First-principles data

compound; case; method; remark; optical (vertical) transition level ε_opt(-1→0) above the valence band edge of Si [eV]; structural relaxation energy after vertical charging, q = -1 to q = 0 [eV]; mass-weighted atomic displacement on charge capture or emission, ΔQ (0/-1) [amu^½ Å]
interstitial H near the SiO2/Si(110) interface; depth 7.7 Å in Si (interface 1), bonded to 2 Si in charge state +1 and to 1 Si in charge state -1; DFT-HSE06; "one site in one model; a metastable level; this method missed its lab check; includes rebonding"; 0.33; 0.28; 5.2